Simulation summary

According to RPBE, P substituting for Al at the Σ5 (210)[001] symmetric tilt grain boundary in L12 Al3Sc (one solute atom per 1.12 nm²) (remark: not checked against measurements) has a segregation energy at the most stable site, relative to a substitutional site in bulk Al₃Sc (negative = favorable segregation) of -0.86 eV.
According to r2SCAN, Al₃Sc(111)/SiO₂(0001) coincidence interface (α-quartz, O-terminated), S on Al site (substituting on the most open Al site, one solute atom per 0.87 nm², matched at 3:4 surface cells, rotated by 30°, SiO2 strained by 1.7% and 1.7%) (remark: not checked against measurements; an idealized interface, with no sites tried inside the SiO2; the partner has distorted; a lower structure may exist; the solute relaxes over 1 Å off that site) has a solute segregation energy, referenced to a substitutional site in bulk Al₃Sc (negative values favour segregation) of -2.29 eV.
At the PBEsol level, Si substituting for Sc at the coincidence interface of Al3Sc(111) with Ti(0001) (one solute atom per 0.87 nm², matched at 1:4 surface cells, rotated by 0°, Ti strained by -1.6% and -1.6%) (remark: not checked against measurements; an idealized interface, with no sites tried inside the Ti) shows a segregation energy at the most stable site, relative to a substitutional site in bulk Al₃Sc (negative = favorable segregation) of -1.84 eV.
At the r2SCAN level, Al-for-Sc substitution at the CSL interface of Al₃Sc(111) and WC-type TaN(0001) (N-terminated) (one antisite atom per 0.87 nm², matched at 1:4 surface cells, rotated by 0°, TaN strained by -1.6% and -1.6%) (remark: not checked against measurements; an idealized interface, with no sites tried inside the TaN) shows a segregation energy at the most stable site, relative to a substitutional site in bulk Al₃Sc (negative = favorable segregation) of -1.06 eV.
According to r2SCAN, Cu substituting for Sc at the Al₃Sc(111)/Ti-terminated TiN(111) coincidence interface (one solute atom per 0.87 nm², matched at 1:4 surface cells, rotated by 0°, TiN strained by -3.4% and -3.4%) (remark: not checked against measurements; an idealized interface, with no sites tried inside the TiN) has a segregation energy at the most stable site, relative to a substitutional site in bulk Al₃Sc (negative = favorable segregation) of -1.23 eV.